{"formula": "Hf6C5", "sg": "C2/m", "xc": "r²SCAN+rVV10", "theoretical density [g/cm3]": 12.60, "decomposition energy (negative if stable) [meV per atom]": -14, "cohesion energy [eV/atom]": 8.22, "total density of states (TDOS) at E_F [per eV per atom]": 0.21}
{"formula": "Zr3SiO8", "sg": "I-42m", "xc": "r²SCAN+rVV10", "theoretical density [g/cm3]": 5.57, "decomposition energy (negative if stable) [meV per atom]": 38, "cohesion energy [eV/atom]": 7.40}
{"formula": "Sr3AsP2", "sg": "P-62m", "xc": "r²SCAN+rVV10", "theoretical density [g/cm3]": 3.82, "decomposition energy (negative if stable) [meV per atom]": 10, "cohesion energy [eV/atom]": 3.93}
{"formula": "As2Te2Se", "sg": "R-3m", "xc": "r²SCAN+D4", "theoretical density [g/cm3]": 5.99, "decomposition energy (negative if stable) [meV per atom]": 5}
{"formula": "γ-Nb4N3", "sg": "I4/mmm", "xc": "r2SCAN", "theoretical density [g/cm3]": 8.25, "decomposition energy (negative if stable) [meV per atom]": 80, "cohesion energy [eV/atom]": 6.86, "total density of states (TDOS) at E_F [per eV per atom]": 0.35, "lab value": "NbN0.75 (alloy, tetragonal, I4/mmm): density 8.32 g/cm³ (300 K, 42.9 at.% N)"}
{"formula": "Au-Cd-Al compound Au5CdAl2", "sg": "Immm", "xc": "r2SCAN", "theoretical density [g/cm3]": 12.89, "decomposition energy (negative if stable) [meV per atom]": 6, "total density of states (TDOS) at E_F [per eV per atom]": 0.30}
{"formula": "BaZn2BeO4 (barium zinc beryllium oxide)", "sg": "I-42m", "xc": "r2SCAN", "theoretical density [g/cm3]": 5.83, "decomposition energy (negative if stable) [meV per atom]": 169, "cohesion energy [eV/atom]": 4.61}
{"formula": "Ca2ZrF8 (calcium zirconium fluoride)", "sg": "P-421c", "xc": "r2SCAN", "theoretical density [g/cm3]": 3.59, "decomposition energy (negative if stable) [meV per atom]": 34, "cohesion energy [eV/atom]": 5.68}
{"formula": "Y4AlN3 (yttrium aluminum nitride)", "sg": "P63/mmc", "xc": "r2SCAN", "theoretical density [g/cm3]": 5.05, "decomposition energy (negative if stable) [meV per atom]": 86, "cohesion energy [eV/atom]": 5.82, "total density of states (TDOS) at E_F [per eV per atom]": 0.25}
{"formula": "Mn3AsH", "sg": "P4/mmm", "xc": "r2SCAN", "theoretical density [g/cm3]": 6.86, "decomposition energy (negative if stable) [meV per atom]": 77, "cohesion energy [eV/atom]": 3.14, "total density of states (TDOS) at E_F [per eV per atom]": 0.27}
{"formula": "BaPdPtSb2 (barium palladium platinum antimonide)", "sg": "P4/nmm", "xc": "r2SCAN", "theoretical density [g/cm3]": 9.28, "decomposition energy (negative if stable) [meV per atom]": -16, "cohesion energy [eV/atom]": 4.29, "total density of states (TDOS) at E_F [per eV per atom]": 0.51}
{"formula": "SrP8 (strontium phosphide)", "sg": "P-1", "xc": "r2SCAN", "theoretical density [g/cm3]": 2.88, "decomposition energy (negative if stable) [meV per atom]": 16, "cohesion energy [eV/atom]": 3.57}
{"formula": "PdTeICl", "sg": "P-1", "xc": "rev-vdW-DF2", "theoretical density [g/cm3]": 6.18, "decomposition energy (negative if stable) [meV per atom]": -3}
{"formula": "Pd5B2", "sg": "C2/c", "xc": "r2SCAN", "theoretical density [g/cm3]": 10.56, "decomposition energy (negative if stable) [meV per atom]": 8, "cohesion energy [eV/atom]": 4.95, "total density of states (TDOS) at E_F [per eV per atom]": 0.31, "lab value": "density 10.684 g/cm³ (X-ray)"}
{"formula": "Tl3Cu3Ta2S8", "sg": "C2", "xc": "r2SCAN", "theoretical density [g/cm3]": 5.87, "decomposition energy (negative if stable) [meV per atom]": -8, "cohesion energy [eV/atom]": 4.38}
{"formula": "PtSbSe", "sg": "P213", "xc": "r2SCAN", "theoretical density [g/cm3]": 10.07, "cohesion energy [eV/atom]": 4.04, "total density of states (TDOS) at E_F [per eV per atom]": 0.44}
{"formula": "Cu3HfTe4 (copper hafnium telluride)", "sg": "P21/m", "xc": "rev-vdW-DF2", "theoretical density [g/cm3]": 7.45, "decomposition energy (negative if stable) [meV per atom]": 93, "total density of states (TDOS) at E_F [per eV per atom]": 0.30}
{"formula": "perovskite MgGeO3", "xc": "r2SCAN", "theoretical density [g/cm3]": 5.25, "decomposition energy (negative if stable) [meV per atom]": 100, "cohesion energy [eV/atom]": 5.07, "lab value": "MgGeO3 (ilmenite, R-3): density 4.97 g/cm³"}
{"formula": "Mg2CdZnS4 (magnesium cadmium zinc sulfide)", "sg": "I-42m", "xc": "r2SCAN", "theoretical density [g/cm3]": 3.29, "decomposition energy (negative if stable) [meV per atom]": 20, "cohesion energy [eV/atom]": 3.48}
{"formula": "AgCu2TaTe4 (silver copper tantalum telluride)", "sg": "I-42m", "case": "without spin polarization", "xc": "r²SCAN+rVV10", "theoretical density [g/cm3]": 6.85, "cohesion energy [eV/atom]": 3.80}
{"formula": "YPd5As", "sg": "P4/mmm", "xc": "r2SCAN", "theoretical density [g/cm3]": 9.71, "decomposition energy (negative if stable) [meV per atom]": -11, "total density of states (TDOS) at E_F [per eV per atom]": 0.31}
{"formula": "Hf-Mn-Zn compound Hf4MnZn3", "sg": "P4/mmm", "xc": "r2SCAN", "theoretical density [g/cm3]": 11.66, "decomposition energy (negative if stable) [meV per atom]": 21, "cohesion energy [eV/atom]": 4.34, "total density of states (TDOS) at E_F [per eV per atom]": 0.36}
{"formula": "defect chalcopyrite ZnIn2Se4", "xc": "r²SCAN+rVV10", "theoretical density [g/cm3]": 5.40, "decomposition energy (negative if stable) [meV per atom]": -20, "cohesion energy [eV/atom]": 3.26, "lab value": "density 5.44 g/cm³ (defect chalcopyrite)"}
{"formula": "double perovskite Ba2ZnWO6", "xc": "r2SCAN", "theoretical density [g/cm3]": 7.66, "decomposition energy (negative if stable) [meV per atom]": -18, "cohesion energy [eV/atom]": 5.74}